Calculated properties

With LDA, we obtain for the (110) CoFe$_{2}$Ni surface (space group P4/mmm) (8.2 Å film) (remark: doubtful: it includes the strain energy of another functional's geometry) a surface energy of 2.45 J/m2.